## BaCa8Y4Hf16Cu6Te12Se (P4/mmm)
r2SCAN results
theoretical electronic band gap: 0.00 eV

## Pb2SiO5 (C2/c)
G0W0 with spin-orbit coupling results
theoretical electronic band gap: 3.39 eV

## Ba2BeAl2Si3O12 (R3)
G0W0 with spin-orbit coupling results
theoretical electronic band gap: 7.48 eV

## BaYZnFeO5 (P4mm)
HSE06 results
theoretical electronic band gap: 2.28 eV

## keatite (SiO2)
HSE06 results
theoretical electronic band gap: 7.57 eV
experimental value: SiO2 (amorphous, fused silica): band gap = 9.0 eV (298 K)

## MgCrO4 (P63mc)
HSE06 results
theoretical electronic band gap: 3.92 eV

## Na4MgNiTi2O8 (P4/mmm)
r²SCAN+U results
theoretical electronic band gap: 1.99 eV

## Ca2MgTeSe2 (Immm)
G0W0 with spin-orbit coupling results
theoretical electronic band gap: 3.27 eV

## NiAs-type MgTe (P63/mmc)
G0W0 with spin-orbit coupling results
theoretical electronic band gap: 1.83 eV
experimental value: MgTe (phase not stated): band gap = 3.5 eV (approximate value)

## Na26YNb7O32 (P1)
HSE06 results
theoretical electronic band gap: 4.40 eV

## Sn4O7(NO3)2 (P21)
HSE06 results
theoretical electronic band gap: 2.74 eV

## Na2ZnNiO4 (P2/c)
HSE06 results
theoretical electronic band gap: 2.51 eV

## Ta2SiO7 (C2/c)
r2SCAN results
theoretical electronic band gap: 4.09 eV

## Tl4Hf3O12 (P-1)
HSE06 results
theoretical electronic band gap: 2.52 eV

## Mg(BF4)2 (C2/m)
HSE06 results
theoretical electronic band gap: 10.82 eV

## Al2SnS4 (I4)
r²SCAN+rVV10 results
theoretical electronic band gap: 2.33 eV

## Zn18Ga3Al20As19S20 (Cm)
r²SCANh results
theoretical electronic band gap: 0.93 eV

## CsSbSe3 (Immm)
r²SCAN+rVV10 results
theoretical electronic band gap: 0.75 eV

## Fe3(BO3)2 (Pnnm)
HSE06 results
theoretical electronic band gap: 3.19 eV

## RbTaO3 (R3m)
HSE06 results
theoretical electronic band gap: 3.89 eV

## Ni4B3 (Pnma)
PBEsol results
theoretical electronic band gap: 0.00 eV

## TbLu3Br6 (P2/m)
r²SCAN+rVV10 results
remark: 4f levels left out
theoretical electronic band gap: 0.75 eV

## Zn7Ge(SH)16 (C2)
HSE06 results
theoretical electronic band gap: 3.57 eV

## Mg15PtO16 (P42/mmc)
r²SCAN0 results
theoretical electronic band gap: 4.38 eV

## RbMnAs (P4/nmm)
HSE06 results
theoretical electronic band gap: 1.67 eV

## TlY2BiO7 (P21/c)
HSE06 results
theoretical electronic band gap: 2.05 eV

## WMoNi2P4 (P-6m2)
r2SCAN results
theoretical electronic band gap: 0.00 eV

## KGaTe2 (I4/mcm)
DD-r²SCANH with spin-orbit coupling results
theoretical electronic band gap: 1.50 eV

## Li7BiSe2 (Immm)
HSE06 results
theoretical electronic band gap: 1.52 eV

## Zn4GaAlAs2Se4 (Pm)
r2SCAN results
theoretical electronic band gap: 1.62 eV

## CdTiO3 (Pna21)
HSE06 results
theoretical electronic band gap: 3.98 eV
experimental value: CdTiO3 (phase not stated): band gap = 2.8 eV

## CsXe34I (P-6m2)
rev-vdW-DF2 results
theoretical electronic band gap: 1.51 eV